Computed values

According to r²SCAN, a Si vacancy with added H near the interface of Si<sub>2</sub>N<sub>2</sub>O on Si(001) (3.5 Å into the Si from interface 1) (remark: one site in one model; one charge is only metastable; a broken-symmetry spin state; the same calculation in HSE06 missed its lab check) has a +1/0 CTL with respect to the VBM of Si of -0.11 eV.